Computed values

formula, space group, case, method, remark, result, experiment
L12 PuPd3, Pm-3m, -, LDA, not the ground state, density of states N(E) averaged over approximately EF ± 0.4 eV 2.162 states/eV per atom; largest single-site spin moment (m_max) 4.672 Bohr magnetons, ordered moment 0.8 μB (for Pu)
ScPd2Ni, P4/mmm, spins alternating (100) planes, PBEsol, -, density of states N(E) averaged over approximately EF ± 0.4 eV 0.951 states/eV per atom; largest single-site spin moment (m_max) 0.000 Bohr magnetons; E − E(FM start) 0.37 meV per Ni atom, -